Calculated properties

Within harmonic transition-state theory on r2SCAN+rVV10//rev-vdW-DF2, the reaction Al(CH3)3* → Al(CH3)2* + CH3* on Al/Ni-terminated NiAl(110) precovered with 1.2 dmap per nm² (1.64 nm² cell, dmap: 1-dimethylamino-2-propoxide) (remark: the same calculation in rev-vdW-DF2 missed its lab check on clean surfaces' barriers; the layer rearranges into a lower form than its reference; counts from the reactant's rearranged layer; the top may be too high, as its layer is in a higher form than the reactant's; the search may have missed a lower arrangement of the layer; may be too fast, as any rise to the separated fragments isn't counted) is found to have a log10 of the forward rate constant in s⁻¹ (200 °C) of 10.8, a log10 of the forward rate constant in s⁻¹ (300 °C) of 11.2 and a log10 of the forward rate constant in s⁻¹ (400 °C) of 11.5.